Computed values

HfTi3O8 (C2/m) was studied in GFN1-xTB (tight binding), where its direction-averaged hole mass mh (harmonic mean) equals 0.845 m0.

Within DFT (LDA), Sc3InN4 (Cmmm) (-2.4% biaxial strain parallel to (001)) is found to have a direction-averaged hole mass mh (harmonic mean) of 0.358 m0, an E_strain of 19.59 meV atom⁻¹ and a mean biaxial stress (tension positive) of -12.17 GPa.

Within DFT (LDA), a 2D slab of Sb2SeTe2 (+1.5% equibiaxial in-plane strain) is found to have a direction-averaged hole mass mh (harmonic mean) of 0.460 m0, an E_strain of 3.611 meV atom⁻¹ and a mean in-plane stress (σxx + σyy)/2 (negative in compression) of 1.256 N/m.

Al3As2Sb (Cm) (+3% biaxial (001) strain at constant perpendicular cell length) was studied in DFT (LDA), where its direction-averaged hole mass mh (harmonic mean) equals 0.185 m0, its E_strain equals 20.53 meV atom⁻¹ and its mean biaxial stress (tension positive) equals 4.178 GPa.

SbSeI (Pnma) (ε_[100] = +1%, uniaxial) was studied in PBE+D3(BJ) (remark: doubtful), where its direction-averaged hole mass mh (harmonic mean) equals 0.619 m0.

Li8GeO6 (R-3) was studied in DFT-PBE (remark: doubtful), where its direction-averaged hole mass mh (harmonic mean) equals 1.371 m0.

Mg3Sn2O5 (I4/mmm) was studied in revPBE, where its direction-averaged hole mass mh (harmonic mean) equals 0.911 m0.

laffittite (AgHgAsS3) was studied in DFT-PBEsol, where its direction-averaged hole mass mh (harmonic mean) equals 0.835 m0.

Within DFT-r2SCAN, B1 KF (at p = 5 GPa) (remark: doubtful) is found to have a direction-averaged hole mass mh (harmonic mean) of 2.535 m0.

HfZr3O8 (P-4m2) (-2.4% biaxial (001) strain at constant perpendicular cell length) was studied in DFT-PBEsol, where its direction-averaged hole mass mh (harmonic mean) equals 1.074 m0, its E_strain equals 26.02 meV atom⁻¹ and its mean biaxial stress (tension positive) equals -16.23 GPa.

Within rev-vdW-DF2, CsKGe2Br6 (Pm) (ε_[100] = -1%, uniaxial) (remark: doubtful) is found to have a direction-averaged hole mass mh (harmonic mean) of 2.442 m0.

Within DFT-PBEsol, In4AlP5 (Cm) (with the lattice vectors of In4AlAs5) is found to have a direction-averaged hole mass mh (harmonic mean) of 0.088 m0.

ScY2AlO6 (R3) was studied in DFT-r2SCAN, where its direction-averaged hole mass mh (harmonic mean) equals 1.950 m0.

Within DFT-PBEsol, In2GaAlO6 (Cm) (ε_[010] = -1%, uniaxial) is found to have a direction-averaged hole mass mh (harmonic mean) of 2.696 m0, an E_strain of 0.928 meV atom⁻¹ and a σ (uniaxial, tension positive) of -2.332 GPa.

TaNbO5 (I4mm) (at p = 6 GPa) was studied in DFT-PBEsol (remark: doubtful), where its direction-averaged hole mass mh (harmonic mean) equals 1.462 m0.

YLuScAlO6 (R3) was studied in DFT-r2SCAN (remark: doubtful), where its direction-averaged hole mass mh (harmonic mean) equals 1.941 m0.

Cs4ZnPAs (R3m) was studied in DFT-PBEsol, where its direction-averaged hole mass mh (harmonic mean) equals 1.055 m0.

Within DFT-PBE, Sc2GaN3 (Cm) (with the lattice vectors of In2GaN3) is found to have a direction-averaged hole mass mh (harmonic mean) of 1.527 m0.

LiAgP2S6 (C2) was studied in DFT-PBE (remark: doubtful), where its direction-averaged hole mass mh (harmonic mean) equals 1.026 m0.

Within DFT (LDA), a 2D slab of Ge2SeTe (+1.5% equibiaxial in-plane strain) is found to have a direction-averaged hole mass mh (harmonic mean) of 0.098 m0, an E_strain of 3.889 meV atom⁻¹ and a mean in-plane stress (σxx + σyy)/2 (negative in compression) of 2.176 N/m.

Within mBJ, MgZnO2 (R-3m) (-1% biaxial strain parallel to (0001)) is found to have a direction-averaged hole mass mh (harmonic mean) of 1.481 m0.

Within DFT (LDA), CdZn3S3Se (Cm) (+0.8% biaxial strain parallel to (001)) is found to have a direction-averaged hole mass mh (harmonic mean) of 0.308 m0, an E_strain of 0.807 meV atom⁻¹ and a mean biaxial stress (tension positive) of 0.774 GPa.

Zn3S2Se (I-4m2) (-0.5% biaxial strain parallel to (001)) was studied in DFT-r2SCAN, where its direction-averaged hole mass mh (harmonic mean) equals 0.372 m0, its E_strain equals 0.335 meV atom⁻¹ and its mean biaxial stress (tension positive) equals -0.466 GPa.

AlN (+1.6% strain along the [0001] axis, no transverse cell relaxation) was studied in DFT-r2SCAN, where its direction-averaged hole mass mh (harmonic mean) equals 0.743 m0, its E_strain equals 3.029 meV atom⁻¹ and its σ (uniaxial, tension positive) equals 6.195 GPa.

Hf2SSe3 (P3m1) was studied in optB88-vdW, where its direction-averaged hole mass mh (harmonic mean) equals 0.267 m0.

InGaAl3N5 (R3m) (+1% biaxial strain in the (0001) plane) was studied in DFT-PBE, where its direction-averaged hole mass mh (harmonic mean) equals 0.678 m0, its E_strain equals 2.714 meV atom⁻¹ and its mean biaxial stress (tension positive) equals 3.741 GPa.

GaB2N2As (Cm) (+2.4% biaxial strain parallel to (001)) was studied in DFT (LDA) (remark: doubtful), where its direction-averaged hole mass mh (harmonic mean) equals 0.313 m0.

MoWO6 (P4mm) (+2.4% biaxial strain parallel to (110)) was studied in GLLB-SC (remark: doubtful: the cells may differ in a second way, such as a distortion that only some of them made, so their differences needn't come from the stated change), where its direction-averaged hole mass mh (harmonic mean) equals 3.098 m0.

quartz (SiO2) (P3_221) (ε_[0001] = +2%, uniaxial) was studied in DFT-PBE (remark: doubtful), where its direction-averaged hole mass mh (harmonic mean) equals 3.566 m0.

Within BLYP+D3(BJ), Sn2S3Se (Cm) (-1.2% biaxial strain parallel to (100)) is found to have a direction-averaged hole mass mh (harmonic mean) of 0.824 m0.

Within WC, Li2BiNbO6 (R3) (remark: doubtful) is found to have a direction-averaged hole mass mh (harmonic mean) of 2.287 m0.

Within AM05, Mg4HfTiO8 (P222_1) (remark: doubtful) is found to have a direction-averaged hole mass mh (harmonic mean) of 1.327 m0.